Calculated properties

Q: What does r²SCAN give for a nearest-neighbor Na_Mg–V_O pair in rock-salt magnesium monoxide (charge +1) (remark: such values missed their lab check, which had only other elements; the frozen core may make Mg's shifts 10 to 20% too large)?
A: The initial-state Mg 2p BE shift vs. the perfect crystal (avg. of 4 atoms, 2.5 Å from defect center) is 0.68 eV and the Mg 2p initial-state CLS (binding-energy scale, perfect-crystal reference) of one atom at a distance of 3.4 Å from the defect centre is 0.79 eV.